Simulation summary

With DFT (r2SCAN), we obtain for Mo9Se11 (P63/m) an ε$_{1}$ at 633 nm of 9.5 and an imaginary permittivity ε″ at 633 nm of 9.3. Calculations on orthorhombic InCo<sub>2</sub>Dy (Pmma, No. 51) with DFT (r2SCAN) yield a theoretical density of 9.12 g cm⁻³.